We ran LDA on Si2Te3 (P-31m) and found that its density of states within about 0.2 eV of the Fermi energy is 0.371 states/eV per atom.

We ran BLYP on O$_8$ScSe$_2$Tl (P$\bar{3}$m1) (remark: doubtful) and found that its m$_h$* (harmonic average over directions) is 2.342 m₀.

We ran HSE06 on Bi$_3$La$_2$PdRh$_4$ (P$\bar{4}$m2) and found that its mean atomic volume is 21.8 Å³/atom.

When lithium thioantimonate(III) (R$\bar{3}$) (+2% (0001) biaxial strain, out-of-plane dimension fixed) is calculated with PBEsol, the m$_h$* (harmonic average over directions) is 1.048 m₀, the E$_{strain}$ is 3.136 meV/atom and the direction-averaged in-plane stress σ$_{ip}$ (positive for tension) is 1.351 GPa.

We ran HSE03 on TeZr$_2$ (P6$_3$/mmc) and found that its mean atomic volume is 24.2 Å³/atom.

We ran r2SCAN+D3(BJ) on C$_6$H$_8$N$_2$Se$_2$ (P2$_1$/c) and found that its mean atomic volume is 11.5 Å³/atom.

When BCuGeS$_4$ (I$\bar{4}$) is calculated with HSE06, the calculated energy gap is 2.98 eV.

We ran PET-MAD-S 1.6 (machine-learned potential) on ordered YSc$_{0.5}$In$_{0.5}$N$_2$ (Pmmm) and found that its frequency of the lowest Γ-point optical mode (negative values denote imaginary frequencies) is 83.36 cm^-1.

We ran mBJ on SnGe4SiN8 (Pm) and found that its effective mass of electrons is 0.32 m₀.

We ran LAK on Ti3Ru4Ni2Al3 (P-3m1) (P-3m1 order with 67% unlike pairs) and found that its density of states within about 0.4 eV of the Fermi energy is 0.476 states/eV per atom.

We ran TM on InMo (P4/nmm) (remark: doubtful) and found that its average Fermi velocity is 4.867 10⁵ m/s.

When Al$_2$As$_3$B$_5$N$_4$ (Imm2) is calculated with PET-OMAD-S (machine-learned potential), the mean atomic volume is 12.1 Å³/atom.

We ran MACE-MPA-0 (machine-learned potential) on O$_6$PtSr$_2$Ti (P4/mbm) and found that its Voigt–Reuss–Hill shear modulus is 68.01 GPa, its polycrystalline Young's modulus (Hill) is 178.6 GPa, its largest normal-mode wavenumber at the simulation cell's Brillouin-zone center is 760.2 cm^-1, its E − E(I4/m ordering) is 13.60 meV/atom, its Poisson's ratio ν$_H$ in the Hill approximation is 0.313 and its aggregate compressional wave velocity V$_P$ is 6.052 km s⁻¹.

We ran PBEsol on HfPd9Sn2 (P4/mmm) and found that its formation energy per atom is -0.67 eV/atom.

We ran SevenNet-l3i5 (machine-learned potential) on Ag$_3$CdTi$_4$Zr$_4$ (I4mm) (remark: without LO-TO splitting) and found that its ω$_{max}$(Γ) is 213 cm^-1.

When Cd$_6$S$_3$SeTe$_2$ (Cm) is calculated with HSE06, the calculated energy gap is 1.19 eV.